Computed values

r²SCAN, against HSE06's band edges gives interstitial silver in pseudowollastonite-type SrSiO3 a defect's donor level, below the conduction-band bottom of 1.84 eV, a defect's acceptor level, above the valence-band top of 4.85 eV and a defect's deepest level, from the nearer band edge of 1.84 eV.

r²SCAN+rVV10, against HSE06's band edges gives a silicon atom occupying a sulfur lattice site in cinnabar (HgS) in P3221 a defect's donor level, below the conduction-band bottom of 1.04 eV, a defect's acceptor level, above the valence-band top of 1.24 eV and a defect's deepest level, from the nearer band edge of 1.04 eV.

r²SCAN+rVV10, against HSE06's band edges gives interstitial fluorine in tetragonal MgHg2CdTe4 in I-42m a defect's donor level, below the conduction-band bottom of 0.88 eV, a defect's acceptor level, above the valence-band top of 0.23 eV and a defect's deepest level, from the nearer band edge of 0.23 eV.

r²SCAN+rVV10, against HSE06's band edges gives interstitial Zn in As4S4 in C2/c a defect's donor level, below the conduction-band bottom of 1.40 eV and a defect's deepest level, from the nearer band edge of 0.96 eV.